DFT results

formula  symmetry  case  theory  remark  result
TaMoAu2  Cmmm  -  r2SCAN-L  -  density of states within about 0.2 eV of the Fermi energy 0.916 states/eV per atom; Fermi velocity averaged over the Fermi surface 4.054 10⁵ m/s
IrCu$_3$Al$_2$  Cmmm  -  r2SCAN+rVV10  -  density of states within about 0.2 eV of the Fermi energy 0.417 states/eV per atom
FeNi$_3$Al$_4$  P4/mmm  -  HSE  -  density of states within about 0.2 eV of the Fermi energy 0.232 states/eV per atom
MgY$_2$Rh$_2$  Immm  at 6 GPa  LDA (VWN)  -  density of states within about 0.2 eV of the Fermi energy 0.519 states/eV per atom
Ti$_2$NbAl$_5$  Pmm2  -  GGA-PBEsol  -  density of states within about 0.2 eV of the Fermi energy 0.497 states/eV per atom; Hill shear modulus 83.40 GPa; VRH Young's modulus 204.4 GPa; VRH Poisson's ratio 0.226; aggregate compressional wave velocity V$_P$ 7.430 km/s; polycrystalline shear wave velocity 4.422 km/s
GaAl$_4$N$_2$As$_3$  R3m  -  SCAN  -  density of states within about 0.2 eV of the Fermi energy 0.042 states/eV per atom
ordered LaAl$_{0.25}$Ga$_{0.75}$  Cm  +2% biaxial strain in the (001) plane  GGA-PBEsol  -  density of states within about 0.2 eV of the Fermi energy 1.081 states/eV per atom; E$_{strain}$ 5.865 meV/atom; ⟨σ$_∥$⟩ (tension positive) 1.569 GPa
FeMn$_4$  I4/m  -  PBEsol+SOC  not the ground state; doubtful  density of states within about 0.2 eV of the Fermi energy 1.556 states/eV per atom
GdGaAl$_3$  I4mm  -  LDA+U  -  density of states within about 0.2 eV of the Fermi energy 0.433 states/eV per atom; spin polarization near the Fermi level 4.80 %; max. atomic spin moment m$_s$ 6.940 Bohr magnetons
MoN  P6$_3$/mmc  at 6 GPa  GGA-PBEsol  -  density of states within about 0.2 eV of the Fermi energy 0.371 states/eV per atom
GaAl$_2$N$_2$As  I$\bar{4}$m2  -  DFT-LDA  -  density of states within about 0.2 eV of the Fermi energy 0.148 states/eV per atom
Zr$_3$C$_2$  C2/m  on the lattice of Ti3C2  HISS+SOC  -  density of states within about 0.2 eV of the Fermi energy 0.279 states/eV per atom